Simulation summary

With DFT-r2SCAN, we obtain for tetragonal Ir2MgSc [P4/mmm] a spectral width of the indefinite-permittivity range of 0.00 eV and a mean interband ε″ (800–2500 nm) of 14.

With r2SCAN+rVV10, we obtain for triclinic K3Os(SO2)(CN)4·H2O [P-1] an electron density-of-states effective mass of 16 m_0, a CB effective density of states at 300 K of 1.7e+21 cm^-3, an energy difference between the first and second conduction bands of 1.28 eV, a density of states effective mass of holes of 17 m_0, an effective density of states for holes at T = 300 K of 1.8e+21 cm^-3 and an energy separation between the two highest valence bands of 0.25 eV.

With r2SCAN+rVV10, we obtain for C17H12BrNO [P-1] an average Bader volume of C of 10.2 Å³, an average Bader volume of H of 5.8 Å³, an average Bader volume of O of 18.4 Å³, an average Bader volume of N of 14.6 Å³ and an average Bader volume of Br of 38.5 Å³.

Calculations on monoclinic MgO8V4 [Pm] with r2SCAN+U yield a calculated volume deformation potential of the minimum direct band gap of 3.38 eV, a volume dependence of the magnetic moment, ∂ln m/∂ln V of 0.07 and a bulk modulus (K) of 116 GPa.

With r2SCAN+rVV10, we obtain for tetragonal Bi4Hf5 [I4/m] a net spin moment of 0.2 Bohr magnetons per atom.

Calculations on cubic Cu4MgZn [F-43m] with DFT-r2SCAN yield a lightness (L*) of 87, a CIELAB a* (+ red, − green) of 7, a CIE b* of 7 and a C*_ab of 10.

Calculations on monoclinic Na3Nd2Te6Tm [C2/m] with r2SCAN+rVV10 yield a formation enthalpy of -1.6 eV atom⁻¹.

With r2SCAN+rVV10 shifted to the HSE06 gap, we obtain for Ba2MnSe3 [Cmcm] a refractive index in the long-wavelength limit of 2.27, an electronic dielectric constant of 5.13, a refractive index n (λ = 589 nm) of 2.41, a birefringence in the long-wavelength limit of 0.071, a birefringence value (Δn) at λ = 589 nm of 0.099 and an absorption threshold for vertical transitions at α = 1 μm⁻¹ of 3.02 eV.

Calculations on monoclinic Ba4Bi2S [C2/m] with r2SCAN+rVV10 yield an energy separation between the two highest valence bands of 0.08 eV.

Calculations on monoclinic La6SbSe3Sn2 [C2/m] with r2SCAN+rVV10 yield an occupation n_4p per Se atom of 4.6 and a barycentre of the filled part of the Se 4p band referenced to the Fermi energy of -3.98 eV.

Calculations on hexagonal Hf3Ti [P63/mmc] with DFT-r2SCAN yield an imaginary dielectric function ε_2 (interband only) at 3 eV of 18 and an imaginary dielectric function ε_2 (interband only) at 5 eV of 8.4.

Calculations on K2Ag2GeBr6 [C2/m] with r2SCAN+rVV10 yield a V_zz(K) of -0.66 ×10²¹ V/m², a (V_xx − V_yy)/V_zz at the K site of 0.11, a K NQCC (absolute value) of 0.967 MHz, a position of the highest-frequency peak in the potassium NQR spectrum of 0.484 MHz, a V_zz(Ag) of 11.1 ×10²¹ V/m² and a (V_xx − V_yy)/V_zz at the Ag site of 0.59.